compound; system; method; remark; Mo 5s share of the orbital emptied by vertical ionization [%]; Mo 4d share of the orbital emptied by vertical ionization [%]; P 3p share of the orbital emptied by vertical ionization [%]; P 3s share of the orbital emptied by vertical ionization [%]; share of the orbital emptied by vertical ionization that lies outside the free atoms' occupied shells [%]; root-mean-square radius of the orbital emptied by vertical ionization [Å]
gaseous Mo(PH3); name: (phosphine)molybdenum; ωB97M-V//ωB97X-D3(BJ); a species has a lower, rearranged form; 70; 10; 7; 6; 8; 2.2